Calculated properties

harmonic transition-state theory on rev-vdW-DF2 gives the reaction MoH2Cp2* → MoH2(Cp)* + (Cp)* on Mo(110) precovered with 11.4 O per nm² (1.75 nm² cell) (remark: this method missed its lab check on clean surfaces' barriers; an adsorbate's ring lies on the surface, and has nearly left its metal; the layer has a lower arrangement that the search missed; the barrier may be far too high, as the path may not begin at the reactant's lowest pose; the saddle has no imaginary mode on a rigid slab; the layer rearranges into a higher form than its reference, and a lower one may exist; may be too fast, as any rise to the separated fragments isn't counted) a log10 of the forward rate constant in s⁻¹ at 200 °C of 3.8, a log10 of the forward rate constant in s⁻¹ at 300 °C of 5.3 and a log10 of the forward rate constant in s⁻¹ at 400 °C of 6.4.
harmonic transition-state theory on RPBE//rev-vdW-DF2 gives Rh(acac)3* -> Rh(CH3C(O)CHC(CH2)O)(acac)2* + H* on Rh(211), Al precoverage 5.6 per nm² (1.78 nm² cell, acac: acetylacetonate) (remark: may be too fast, as any rise to the separated fragments isn't counted; the reactant is unbound in this method, so this means little) a log10 of the forward rate constant in s⁻¹ at 200 °C of 8.7, a log10 of the forward rate constant in s⁻¹ at 300 °C of 9.5 and a log10 of the forward rate constant in s⁻¹ at 400 °C of 10.0.
harmonic transition-state theory on rev-vdW-DF2 predicts that the reaction Ni(Me-amd)2* → Ni(CH3NC(CH3)NCH2)(Me-amd)* + H* on Ni/Si-terminated NiSi(010) (axes b < a < c) (Me-amd: N,N'-dimethylacetamidinate) (remark: this method missed its lab check on barriers; the surface itself rearranges; the barrier may be too low, as DFT didn't follow the whole path) has a log10 of the forward rate constant in s⁻¹ at 200 °C of 3.6, a log10 of the forward rate constant in s⁻¹ at 300 °C of 5.3, a log10 of the forward rate constant in s⁻¹ at 400 °C of 6.5, a log10 of the site-normalized backward rate constant in s⁻¹ at unit coverages, 300 °C of 1.4 and a log10 of the probability of reaction per surface impingement from the gas at 300 °C of 0.0.
harmonic transition-state theory on optB88-vdW//rev-vdW-DF2 predicts that the reaction HI* → H* + I* on Ir(111) precovered with 3.1 acac per nm² (1.61 nm² cell, acac: acetylacetonate) (remark: the same calculation in rev-vdW-DF2 missed its lab check on clean surfaces' barriers; the layer has a lower arrangement that the search missed; the barrier may be far too high, as the path may not begin at the reactant's lowest pose; the layer rearranges into a higher form than its reference, and a lower one may exist; the search may have missed a lower arrangement of the layer; the saddle is mainly another motion than the bond's breaking) has a log10 of the forward rate constant in s⁻¹ at 200 °C of 4.6, a log10 of the forward rate constant in s⁻¹ at 300 °C of 6.0, a log10 of the forward rate constant in s⁻¹ at 400 °C of 6.9 and a log10 of the probability of reaction per impinging gas molecule at 300 °C, provided the layer does not block it of -5.9.
harmonic transition-state theory on r2SCAN+rVV10//rev-vdW-DF2 predicts that the reaction Al(CH3CH(CH2)CH3)F2* → Al(CH3CH(CH2)CH3)F* + F* on Al-terminated NiAl(100) (remark: the same calculation in rev-vdW-DF2 missed its lab check on barriers) has a log10 of the forward rate constant in s⁻¹ at 200 °C of 7.5, a log10 of the forward rate constant in s⁻¹ at 300 °C of 8.5, a log10 of the forward rate constant in s⁻¹ at 400 °C of 9.2, a log10 of the site-normalized backward rate constant in s⁻¹ at unit coverages, 300 °C of 9.0 and a log10 of the probability of reaction per surface impingement from the gas at 300 °C of 0.0.
harmonic transition-state theory on RPBE//rev-vdW-DF2 predicts that the reaction Ru(cymene)(chd)* + O* → Ru(cyclo[C(CH(CH3)2)CHCHC(CH2)CHCH])(chd)* + OH* on Ru(0001) precovered with 7.5 O per nm² (1.59 nm² cell, chd: 1,3-cyclohexadiene, cymene: p-cymene) (remark: includes a transfer of charge that depends on the cell, and is probably overstated; may be too fast, as any rise to the separated fragments isn't counted) has a log10 of the forward reaction rate per site in s⁻¹ at unit coverages and 200 °C of -8.0, a log10 of the forward reaction rate per site in s⁻¹ at unit coverages and 300 °C of -4.5 and a log10 of the forward reaction rate per site in s⁻¹ at unit coverages and 400 °C of -2.0.
harmonic transition-state theory on RPBE//rev-vdW-DF2 gives the reaction Pt(CH3)3(Cp)* → Pt(CH3)2(Cp)* + CH3* on Si-terminated PtSi(011) (axes b < a < c) precovered with 5.7 I per nm² (in-plane cell area 1.58 nm²) (remark: the surface itself rearranges; may be too fast, as any rise to the separated fragments isn't counted; the reactant is unbound in this method, so this means little) a log10 of the forward rate constant in s⁻¹ at 200 °C of -11.0, a log10 of the forward rate constant in s⁻¹ at 300 °C of -6.9 and a log10 of the forward rate constant in s⁻¹ at 400 °C of -4.0.
harmonic transition-state theory on rev-vdW-DF2 gives the dissociation of adsorbed MoF6 into adsorbed MoF5 and F on I-covered, Si-terminated tetragonal MoSi2(112) (4.8 I nm⁻²) (in-plane cell area 1.24 nm²) (remark: this method missed its lab check on clean surfaces' barriers; the surface itself rearranges; the layer rearranges into a higher form than its reference, and a lower one may exist; a ligand has nearly left the adsorbed molecule; may be too fast, as any rise to the separated fragments isn't counted) a log10 of the forward rate constant in s⁻¹ at 200 °C of 10.0, a log10 of the forward rate constant in s⁻¹ at 300 °C of 10.5 and a log10 of the forward rate constant in s⁻¹ at 400 °C of 10.8.
harmonic transition-state theory on RPBE//rev-vdW-DF2 predicts that Ni(CH2CHCH2)2* dissociating to Ni(CH2CHCH2)(CH2CCH2)* and H* on δ-Ni2Si(100) (b < a < c), Ni-terminated and precovered with 22.9 Ni/nm² (in-plane cell area 1.05 nm²) (remark: close to its periodic image, so may depend on the cell's size; an adsorbed state may be short-lived; the program warned about an electronic state; only an estimate, as no saddle converged; may be too fast, as any rise to the separated fragments isn't counted) has a log10 of the forward rate constant in s⁻¹ at 200 °C of 3.0, a log10 of the forward rate constant in s⁻¹ at 300 °C of 4.7 and a log10 of the forward rate constant in s⁻¹ at 400 °C of 5.9.
harmonic transition-state theory on r2SCAN+rVV10//rev-vdW-DF2 gives the surface reaction RuCl4* + H* ⟶ RuCl3* + HCl* over Al-terminated RuAl(100) with 16.7 nm⁻² of preadsorbed H (in-plane cell area 1.07 nm²) (remark: the same calculation in rev-vdW-DF2 missed its lab check on clean surfaces' barriers; the layer rearranges into a higher form than its reference, and a lower one may exist; it may split as it lands; the barrier may be too high, as the path starts above the reactants' lowest state; only an estimate, as no saddle converged; may be too fast, as any rise to the separated fragments isn't counted; further bonds break past the saddle) a log10 of the forward reaction rate per site in s⁻¹ at unit coverages and 200 °C of -36.1, a log10 of the forward reaction rate per site in s⁻¹ at unit coverages and 300 °C of -27.5 and a log10 of the forward reaction rate per site in s⁻¹ at unit coverages and 400 °C of -21.5.
harmonic transition-state theory on RPBE//rev-vdW-DF2 gives the reaction Cu(CF2C(O)CHC(CF3)O)(cod)* → Cu(CF2C(O)CHC(CF3)O)* + cod* on Al/Cu-terminated η2-CuAl(001) (axes b < c < a) (cod: 1,5-cyclooctadiene) (remark: only an estimate, as no saddle converged) a log10 of the forward rate constant in s⁻¹ at 200 °C of 3.3, a log10 of the forward rate constant in s⁻¹ at 300 °C of 5.0, a log10 of the forward rate constant in s⁻¹ at 400 °C of 6.2 and a log10 of the site-normalized backward rate constant in s⁻¹ at unit coverages, 300 °C of -1.2.
harmonic transition-state theory on optB88-vdW//rev-vdW-DF2 predicts that the reaction CH3F* → CH3* + F* on Co/Si-terminated CoSi2(110) (remark: the same calculation in rev-vdW-DF2 missed its lab check on barriers) has a log10 of the forward rate constant in s⁻¹ at 200 °C of 4.5, a log10 of the forward rate constant in s⁻¹ at 300 °C of 6.0, a log10 of the forward rate constant in s⁻¹ at 400 °C of 7.0, a log10 of the site-normalized backward rate constant in s⁻¹ at unit coverages, 300 °C of -9.6 and a log10 of the probability of reaction per surface impingement from the gas at 300 °C of -6.0.
harmonic transition-state theory on optB88-vdW//rev-vdW-DF2 gives the step Al(N,N'-dimethylacetamidinate)Cl2* → AlCl2* + N,N'-dimethylacetamidinate* on Al-terminated Ni2Al3(10-11) (Me-amd: N,N'-dimethylacetamidinate) (remark: the same calculation in rev-vdW-DF2 missed its lab check on barriers; the barrier may be far too high, as the path may not begin at the reactant's lowest pose) a log10 of the forward rate constant in s⁻¹ at 200 °C of 7.8, a log10 of the forward rate constant in s⁻¹ at 300 °C of 9.0, a log10 of the forward rate constant in s⁻¹ at 400 °C of 9.8, a log10 of the site-normalized backward rate constant in s⁻¹ at unit coverages, 300 °C of 8.7 and a log10 of the probability of reaction per surface impingement from the gas at 300 °C of 0.0.
harmonic transition-state theory on RPBE//rev-vdW-DF2 predicts that the reaction TiI4* → TiI3* + I* on Al-terminated γ-TiAl(110) precovered with 3.7 CH3CH(CH2)CH3 per nm² (1.37 nm² cell) (remark: the surface itself rearranges; an adsorbed state may be short-lived; the layer rearranges into a higher form than its reference, and a lower one may exist; may include a further rebuilding of the surface; may be too fast, as any rise to the separated fragments isn't counted; DFT didn't follow the whole path; the reactant is unbound in this method, so this means little) has a log10 of the forward rate constant in s⁻¹ at 200 °C of -16.7, a log10 of the forward rate constant in s⁻¹ at 300 °C of -11.8 and a log10 of the forward rate constant in s⁻¹ at 400 °C of -8.3.
harmonic transition-state theory on RPBE//rev-vdW-DF2 gives the bond-breaking step that turns adsorbed SiH2I2 into adsorbed SiH2I plus iodine adatom on Si/Ti-terminated Ti5Si3(0001) (remark: the program warned about an electronic state; an adsorbate has partly split; it probably has a faster way to split) a log10 of the forward rate constant in s⁻¹ at 200 °C of 9.7, a log10 of the forward rate constant in s⁻¹ at 300 °C of 10.2 and a log10 of the forward rate constant in s⁻¹ at 400 °C of 10.5.
harmonic transition-state theory on optB88-vdW//rev-vdW-DF2 gives CoCl2* → CoCl* + Cl* on Al-precovered Al/Co-terminated CoAl(110) (14.3 Al/nm²) (in-plane cell area 0.91 nm²) (remark: the same calculation in rev-vdW-DF2 missed its lab check on clean surfaces' barriers; an adsorbed state may be short-lived; it may split as it lands) a log10 of the forward rate constant in s⁻¹ at 200 °C of 10.4, a log10 of the forward rate constant in s⁻¹ at 300 °C of 10.8 and a log10 of the forward rate constant in s⁻¹ at 400 °C of 11.0.
harmonic transition-state theory on rev-vdW-DF2 predicts that CH3CH(ads) → CH3C(ads) + H(ads) on Al-terminated D023-ZrAl3(110) (remark: this method missed its lab check on barriers) has a log10 of the forward rate constant in s⁻¹ at 200 °C of 2.4, a log10 of the forward rate constant in s⁻¹ at 300 °C of 4.3, a log10 of the forward rate constant in s⁻¹ at 400 °C of 5.6 and a log10 of the site-normalized backward rate constant in s⁻¹ at unit coverages, 300 °C of 8.0.
harmonic transition-state theory on optB88-vdW//rev-vdW-DF2 predicts that the reaction HfCp2Cl* → HfCp2* + Cl* on Si-terminated HfSi(210) (axes b < c < a) (remark: the same calculation in rev-vdW-DF2 missed its lab check on barriers) has a log10 of the forward rate constant in s⁻¹ at 200 °C of 5.3, a log10 of the forward rate constant in s⁻¹ at 300 °C of 6.8, a log10 of the forward rate constant in s⁻¹ at 400 °C of 7.9 and a log10 of the site-normalized backward rate constant in s⁻¹ at unit coverages, 300 °C of 13.1.